Compound, Symmetry, Theory, Energy relative to the composition-weighted average of CaF2 and CdF2 in their Fm-3m forms [meV per atom]
CaCdF4, "P4/mmm, no. 123", HISS+SOC, 1.923